At the DFT (LDA) level, Ru on the Ge site (Ru_Ge) in GeS2 (space group #137) (1 in every 8 substituted) shows a calculated gap between filled and empty levels of 0.054 eV.
According to hybrid DFT (HSE06), Rh on the Mg site (Rh_Mg) (site 1 of 2) in Mg2SiO4 (space group #164) (1 in every 12 substituted) has a calculated gap between filled and empty levels of 2.375 eV, a net spin moment of the cell of 1 μB and a largest spin moment on one atom of 0.847 μB.
According to DFT (LDA), Al substituting for Zn (next to 4 Se) in HgZn2Se2Te (space group P3m1) (1 in 8) has a calculated gap between filled and empty levels of 0.000 eV.
According to r²SCAN+rVV10, Te substituting for As in In4PAsSb2 (space group P3m1) (1 in 4) has a calculated gap between filled and empty levels of 0.000 eV.
According to hybrid DFT (HSE06), B substituting for Si (site 3 of 6) in GeSi3 (space group P3m1) (1 in 24) has a calculated gap between filled and empty levels of 0.000 eV.
At the hybrid DFT (HSE06) level, RaCuB2O5 (space group #5) shows a calculated gap between filled and empty levels of 3.840 eV and a largest spin moment on one atom of 0.739 μB.
According to DFT (LDA), Co on the S site (Co_S) in GaS (space group #166) (1 in every 14 substituted) has a calculated gap between filled and empty levels of 0.000 eV.
At the BEEF-vdW level, Pd on the Al site (Pd_Al) in Mn2CoAl (space group #216) (1 in every 8 substituted) (remark: doubtful: the moment doesn't fit the electron count, so bands are partly filled on this k-mesh) shows a calculated gap between filled and empty levels of 0.000 eV.
At the DD-RSH-CAM level, N on the O site (N_O) (site 1 of 4) in MgZn3O4 (space group #26) (x_N = 6.25%) shows a calculated gap between filled and empty levels of 3.711 eV, a net spin moment of the cell of 1 μB and a largest spin moment on one atom of 0.704 μB.
According to DFT-PBEsol, substitutional Te (Te_Ge) (site 2 of 2) in 4H-Ge (1 in every 72 substituted) has a calculated gap between filled and empty levels of 0.000 eV.
At the HISS level, AgCu2BiF8 (space group #97) shows a calculated gap between filled and empty levels of 4.745 eV and a largest spin moment on one atom of 0.845 μB.
At the hybrid DFT (HSE06) level, a neutral Ta interstitial (Ta_i) in Ag3TaSe2Te2 (space group #35) (supercell of 32 atoms) shows a calculated gap between filled and empty levels of 0.465 eV, a net spin moment of the cell of 3 μB and a largest spin moment on one atom of 1.105 μB.
At the DFT (r2SCAN) level, a neutral missing Sr atom (v_Sr) (site 1 of 2) in SrAs (space group #187) (supercell of 32 atoms) shows a calculated gap between filled and empty levels of 0.000 eV.
At the BEEF-vdW level, a neutral Ta-on-Ga antisite defect (Ta_Ga) in TaNiGa (space group #216) (supercell of 24 atoms) shows a calculated gap between filled and empty levels of 0.000 eV.
At the TASK level, PdSe2 (space group P21/c) shows a calculated gap between filled and empty levels of 0.189 eV.
At the DFT-PBEsol level, Mo substituting for Ag in AgAlO2 (space group P63/mmc) (1 in 8) (remark: doubtful: the moment doesn't fit the electron count, so bands are partly filled on this k-mesh) shows a calculated gap between filled and empty levels of 0.000 eV.